Calculated properties

amorphous Si3N4 with 4.3 NH2 and 4.3 NH per nm², surface N atom (bonded to H and 2 Si, and to Hf of the adsorbate; donating an H bond to N; 2.1 Å below the adsorbate-free surface's top heavy atom) beside the adsorbed product of the step N-H* + Hf(NMe2)4 → N-Hf(NMe2)3* + HNMe2, coverage 0.86 per nm² / r2SCAN+rVV10 (remark: one small patch, and a learned potential made the glass; the surface is metastable, as it has a lower form; the product may have lower forms) / bond length N-H 1.03 Å / shortest bond length N-Si 1.77 Å / longest bond length N-Si 1.83 Å / bond length N-Hf (to the adsorbate) 2.33 Å / hydrogen-bond length from H to its acceptor (donated to N) 2.23 Å